B4Mn3W (space group #36) by r2SCAN → shear elastic modulus 186 GPa, tensile modulus 442 GPa
O2RbSc (space group #194) by r2SCAN → calculated electronic band gap 4.01 eV
Ta2NbB3O12 (space group I41/amd) by r2SCAN → density 7.08 g/cm3, decomposition energy ΔEd (compound minus competing phases) 0 meV per atom, cohesive energy Ec 7.05 eV per atom
Bi2Hg (space group #164), (11-20) surface by r2SCAN+rVV10 → surface energy 0.48 J m-2
C3Ti2V (space group #71), (103) surface by r2SCAN → workfunction 4.10 eV
N2ZnZr (space group #26) by r2SCAN → density 5.67 g/cm3, cohesive energy Ec 5.26 eV per atom
N5NbY4 (space group #12) by r2SCAN → shear elastic modulus 140 GPa, tensile modulus 337 GPa
orthorhombic-I zirconium(IV) oxide by r2SCAN → highest principal lattice thermal conductivity (LTC) at 300 K from an r2SCAN phonon BTE calculation 11.77 W m⁻¹ K⁻¹
V5MoGe2 (space group P-4m2) by linear response in PBEsol → electron-phonon coupling parameter λel-ph 1.18
FeSi4V (space group #180) by r2SCAN → ΔHf -0.21 eV per atom
BiLaO2Te (space group #63), (010) surface by r2SCAN → surface energy 0.59 J m-2
Sb4Te5 (space group #164), start: r²SCAN by G0W0 from r2SCAN → inelastic lifetime τ of 2 eV electrons in the G0W0 approximation 7.0 fs, mean free path for inelastic scattering of 2 eV electrons at the G0W0 level 5.4 nm, inelastic lifetime τ of 2 eV holes in the G0W0 approximation 10.5 fs, hot-hole inelastic mean free path λh at 2 eV from one-shot GW 8.6 nm, mean free path for inelastic scattering of 5 eV electrons at the G0W0 level 2.6 nm
LiB3O2N2 (space group P21/m) by HSE06 → calculated electronic band gap 4.12 eV
Mn2Nd2O7 (space group #227) by r2SCAN+U → bulk modulus 190 GPa
Au5Sc4Zr (space group #83) by r2SCAN → volume 19.4 Å³/atom
F6MgPd (space group #148) by r2SCAN → shear elastic modulus 33 GPa, tensile modulus 77 GPa